First-principles data

compound	system	functional	remark	rms EPR linewidth ΔB_rms (whole pattern, In, Ga and H hyperfine structure) [mT]	square root of the second central moment of the full EPR spectrum due to In, Ga and H hyperfine interactions without the nucleus contributing most [mT]	participation ratio P of the spin distribution (~170-atom cell, whole cell = 1)
a-InGaZnO (In:Ga:Zn = 1:3:2)	O vacancy (charge +1; the missing O was bonded to 2 Ga and 1 Zn; nearest metals Ga at 1.8 Å, Ga at 1.9 Å, Zn at 2.7 Å, Ga at 3.5 Å and Zn at 3.6 Å)	r²SCAN	not checked against measurements; a learned potential made the glass; this form is never the stable one in HSE06	50.7	33.6	0.048